Computed values

With transition-state theory on rev-vdW-DF2//r2SCAN+rVV10 (no better than guessing on published processes), we obtain for the initial uptake of bis(cyclopentadienyl)dimethylhafnium after the inhibitor butanal (100 Pa; a full layer wherever it stays) on clean W(110) compared with amorphous SiO<sub>2</sub> with an OH density of 4.1 nm⁻² (under 10 Pa of precursor) (remark: this method missed its lab check on sticking probabilities; first steps on ideal surfaces, not a film's selectivity; one patch of a glass that a learned potential made; the slab has a lower form; this approach missed its lab check on selectivity; uptake on W(110) is rough) a log10 of the uptake rate ratio of W(110) to SiO<sub>2</sub> at 150 °C of -5.9, a log10 of the uptake rate ratio of W(110) to SiO<sub>2</sub> at 250 °C of -5.8 and a log10 of the uptake rate ratio of W(110) to SiO<sub>2</sub> at 350 °C of -6.3.